Computed values

When FeGa3 (P42/mnm) (+1.2% biaxial strain in the (001) plane) is calculated with LAK, the hole mass (harmonic mean over directions) is 1.208 m_e.
When gamma-CuI (F-43m) is calculated with GFN1-xTB (tight binding), the hole mass (harmonic mean over directions) is 0.831 m_e. Experiment gives CuI (F-43m) a hole mass of 1.4 m_e (γ).